At the RPBE//rev-vdW-DF2 level, CHCHCCH on Al-terminated NiAl(100) (remark: the same calculation in rev-vdW-DF2 missed its lab check) shows a formation energy referenced to gas-phase CH4 and H2 of 4.79 eV.
At the LAK ΔSCF on r2SCAN geometries level, a Ga atom (with a share of the trapped electrons; neighbours O at 1.92, 1.93 and 1.99 Å; nearest metal Ga at 2.53 Å; 1.47 Å from the defect) at an O vacancy (charge 0; the missing O was bonded to 3 Ga; nearest metals Ga at 1.5 Å, Ga at 1.6 Å, Ga at 2.3 Å, Ga at 3.4 Å and Ga at 3.4 Å) in amorphous Ga-Zn oxide (Ga:Zn = 5:1) (remark: not checked against measurements; a learned potential made the glass) shows a XPS chemical shift ΔEb of the Ga 2p level relative to its mean in the defect-free film of -0.48 eV.
At the rev-vdW-DF2//r2SCAN+rVV10 level, NO on Cl-terminated Si(111), all top-layer Si dangling bonds capped by Cl (molecularly adsorbed at 0.87 per nm²) (remark: not checked against measurements; the gap nearly closes, so it's sensitive to the cell and method; at best metastable, as a reacted form is lower in r2SCAN+rVV10) shows a ΔE_ads (negative means binding) of -0.10 eV.
According to LAK on r2SCAN geometries, an O vacancy holding one H (charge 0; as H on metal; the missing O was bonded to 4 Zn; nearest metals Zn at 2.0 Å, Zn at 2.0 Å, Zn at 2.1 Å, Zn at 2.3 Å and Zn at 3.5 Å) in non-crystalline Ga-Zn oxide of metal composition Ga:Zn = 1:5 (remark: not checked against measurements; a learned potential made the glass; it may ionize in a larger cell; this form is never the stable one in HSE06) has an rms EPR linewidth ΔB_rms (whole pattern, In, Ga and H hyperfine structure) of 1.4 mT, a second-moment width √M2 of the full In, Ga and H ESR hyperfine envelope omitting the nucleus with the largest share of M2 of 0.7 mT and a fractional spin participation ratio in a supercell of approximately 150 atoms of 0.053.